Within DD-RSH-CAM, Na on C's site in 4H-SiC (P63mc) (on the 2b site with 4 Si neighbours at a mean 1.88 Å) is found to have a distance from the Na atom to its nearest neighbour, Si (charge +3) of 2.27 Å, a displacement of the Na atom from the lattice site (charge +3) of 1.27 Å, a distance from the Na atom to its nearest neighbour, Si (charge +2) of 2.29 Å, a displacement of the Na atom from the lattice site (charge +2) of 1.23 Å, a distance from the Na atom to its nearest neighbour, Si (charge +1) of 2.33 Å and a displacement of the Na atom from the lattice site (charge +1) of 0.94 Å. Within DD-RSH-CAM, a Na dopant on a Ge site (NaGe) in zinc-blende Ge<sub>0.5</sub>Si<sub>0.5</sub> (F-43m) is found to have a distance from the Na atom to its nearest neighbour, Si (charge -1) of 2.71 Å, a displacement of the Na atom from the lattice site (charge -1) of 1.23 Å, a distance from the Na atom to its nearest neighbour, Si (charge -2) of 2.69 Å and a displacement of the Na atom from the lattice site (charge -2) of 1.20 Å.